DFT results

| Formula | Symmetry | Theory | Remark | Formation energy from the elements [eV per atom] |
|---|---|---|---|---|
| LaPd2Si | R-3m | DFT (LDA) | - | -0.8 |
| Ti-Rh compound Ti3Rh | Fm-3m | DFT-PBEsol | not the ground state | -0.4 |